AgGeInO$_4$ (I$\bar{4}$, No. 82), neutral Ge monovacancy, 28-atom cell; SOGGA11; total spin moment m$_s$ of the cell: 2 μ_B; largest local spin magnetic moment μ$_{spin}$: 0.201 μ_B
InGa3TeSe3 (P3m1), Bi substituting for Te, 1 in 4; r²SCAN+rVV10 (remark: doubtful: the moment doesn't fit the electron count, so bands are partly filled on this k-mesh); total spin moment m$_s$ of the cell: 0.556 μ_B; largest local spin magnetic moment μ$_{spin}$: 0.105 μ_B
HLaO (F$\bar{4}$3m, No. 216), neutral Li interstitial, 24-atom cell; r²SCAN+rVV10 (remark: doubtful); total spin moment m$_s$ of the cell: 1 μ_B
F$_7$K$_2$Mn$_2$Rb (I4/mmm, No. 139), Ga substitutional on Mn, 1 in 4; AM05 (remark: not the ground state); total spin moment m$_s$ of the cell: 14 μ_B; largest local spin magnetic moment μ$_{spin}$: 4.553 μ_B
Fe$_3$Ni (I4/mmm, No. 139), Au substitutional on Ni, 1 in 9; r2SCAN meta-GGA; total spin moment m$_s$ of the cell: 82.34 μ_B; largest local spin magnetic moment μ$_{spin}$: 3.052 μ_B
CI$_2$Y$_2$, Hf substitutional on Y in a sheet, 1 in 14; HISS (remark: doubtful); total spin moment m$_s$ of the cell: 0.500 μ_B; largest local spin magnetic moment μ$_{spin}$: 0.021 μ_B
BaCoCuF$_6$ (C2, No. 5), neutral F monovacancy (site 3 of 3), 27-atom cell; r2SCAN meta-GGA; total spin moment m$_s$ of the cell: 11 μ_B; largest local spin magnetic moment μ$_{spin}$: 2.709 μ_B
FrNa$_2$S$_4$Sb (I$\bar{4}$2m, No. 121), neutral Sb monovacancy, 32-atom cell; N12; total spin moment m$_s$ of the cell: 1 μ_B; largest local spin magnetic moment μ$_{spin}$: 0.145 μ_B
CaGa$_2$O$_4$ (Fd$\bar{3}$m, No. 227), neutral Ga monovacancy, 28-atom cell; DFT-LDA; total spin moment m$_s$ of the cell: 3 μ_B; largest local spin magnetic moment μ$_{spin}$: 0.440 μ_B
8H-CSi, In substitutional on Si (site 3 of 4), 12.5% In; DFT (PBEsol) (remark: doubtful); total spin moment m$_s$ of the cell: 0.210 μ_B; largest local spin magnetic moment μ$_{spin}$: 0.126 μ_B
CsAuI4O12 (C2), N substituting for O (site 3 of 6), 8.33% N; DFT (PBEsol); total spin moment m$_s$ of the cell: 1 μ_B; largest local spin magnetic moment μ$_{spin}$: 0.619 μ_B
FeMo$_4$Ta$_5$ (P4/mmm, No. 123), neutral Ta monovacancy (site 1 of 3), 40-atom cell; DFT (PBEsol) (remark: doubtful); total spin moment m$_s$ of the cell: 2.032 μ_B
ZnSiO3 (Ibam), Co substituting for Si, 1 in 8; DFT (PBEsol); total spin moment m$_s$ of the cell: 5 μ_B; largest local spin magnetic moment μ$_{spin}$: 2.967 μ_B
MgAl2O4 (Cmcm), Na substituting for Al, 25% Na; r2SCAN meta-GGA; total spin moment m$_s$ of the cell: 2 μ_B; largest local spin magnetic moment μ$_{spin}$: 0.619 μ_B
CuNi$_2$Ru (Cm, No. 8), Ag substitutional on Cu, 1 in 9; DFT (PBEsol) (remark: doubtful: two programs disagree under PBEsol); total spin moment m$_s$ of the cell: 6.117 μ_B
Zn2SiO4 (I-42d), Mn substituting for Zn, 1 in 12; r²SCAN+rVV10; total spin moment m$_s$ of the cell: 5 μ_B; largest local spin magnetic moment μ$_{spin}$: 4.219 μ_B
PdS$_3$Si (C2/m, No. 12), Sb substitutional on Pd, 1 in 6; PBEsol+SOC (remark: doubtful); total spin moment m$_s$ of the cell: 0.345 μ_B; largest local spin magnetic moment μ$_{spin}$: 0.153 μ_B; maximum magnitude of the site-projected orbital moment: 0.009 μ_B
BK$_2$LiO$_3$ (P1, No. 1), N substitutional on O (site 3 of 3), 1 in 18; AK13; total spin moment m$_s$ of the cell: 0.999 μ_B; largest local spin magnetic moment μ$_{spin}$: 0.576 μ_B
B$_2$LaO$_6$Sc (R$\bar{3}$, No. 148), Hf substitutional on Sc, 1 in 4; DFT (PBEsol); total spin moment m$_s$ of the cell: 0.979 μ_B; largest local spin magnetic moment μ$_{spin}$: 0.111 μ_B
Ge$_2$In$_2$O$_7$ (Fd$\bar{3}$m, No. 227), Rh substitutional on In, 1 in 8; DFT (PBEsol); total spin moment m$_s$ of the cell: 2 μ_B; largest local spin magnetic moment μ$_{spin}$: 1.204 μ_B
GaInO$_4$Zn (R3m, No. 160), Li substitutional on Ga, 1 in 7; WC; total spin moment m$_s$ of the cell: 2 μ_B; largest local spin magnetic moment μ$_{spin}$: 0.243 μ_B
Cd3Sn3WO12 (R3), neutral Sn vacancy, 38-atom cell; DFT (PBEsol); total spin moment m$_s$ of the cell: 4 μ_B; largest local spin magnetic moment μ$_{spin}$: 0.528 μ_B
Cd$_5$S$_4$Se$_2$Zn (Cm, No. 8), neutral Cd monovacancy (site 4 of 5), 24-atom cell; r2SCAN meta-GGA (remark: doubtful: the moment doesn't fit the electron count, so bands are partly filled on this k-mesh); total spin moment m$_s$ of the cell: 1.375 μ_B; largest local spin magnetic moment μ$_{spin}$: 0.258 μ_B
Br$_4$CuGa (I$\bar{4}$, No. 82), Te substitutional on Br, 1 in 20; DFT (PBEsol); total spin moment m$_s$ of the cell: 1 μ_B
CdS$_3$Se$_3$Zn$_5$ (R3, No. 146), neutral Zn monovacancy (site 2 of 3), 24-atom cell; TASK (remark: doubtful); total spin moment m$_s$ of the cell: 0.295 μ_B; largest local spin magnetic moment μ$_{spin}$: 0.048 μ_B
SrFe2OSe2 (Pmmn), Na substituting for Sr, 1 in 4; r²SCAN+rVV10 (remark: not the ground state); total spin moment m$_s$ of the cell: 33 μ_B; largest local spin magnetic moment μ$_{spin}$: 3.387 μ_B
AcF$_6$Ga (R$\bar{3}$m, No. 166), neutral F monovacancy, 24-atom cell; r2SCAN meta-GGA; total spin moment m$_s$ of the cell: 1 μ_B; largest local spin magnetic moment μ$_{spin}$: 0.172 μ_B
Dion–Jacobson layered perovskite CsBiNb2O7, P at the O position (site 4 of 4), 1 in 28; TASK; total spin moment m$_s$ of the cell: 1.006 μ_B; largest local spin magnetic moment μ$_{spin}$: 0.344 μ_B
CsCaMnCl6 (C2), neutral Cu interstitial, 27-atom cell; r2SCAN meta-GGA (remark: doubtful: the moment doesn't fit the electron count, so bands are partly filled on this k-mesh); total spin moment m$_s$ of the cell: 14.49 μ_B; largest local spin magnetic moment μ$_{spin}$: 4.409 μ_B
RuAgF6 (R-3), neutral Ag interstitial, 32-atom cell; r2SCAN meta-GGA; total spin moment m$_s$ of the cell: 11 μ_B; largest local spin magnetic moment μ$_{spin}$: 1.986 μ_B
alpha-OPb, Ru substitutional on Pb, 1 in 16; DFT (PBEsol) (remark: doubtful: the moment doesn't fit the electron count, so bands are partly filled on this k-mesh); total spin moment m$_s$ of the cell: 2.148 μ_B; largest local spin magnetic moment μ$_{spin}$: 1.854 μ_B
BiF$_6$Tl (R$\bar{3}$, No. 148), Pb substitutional on Bi, 1 in 4; DFT-LDA; total spin moment m$_s$ of the cell: 0.982 μ_B; largest local spin magnetic moment μ$_{spin}$: 0.253 μ_B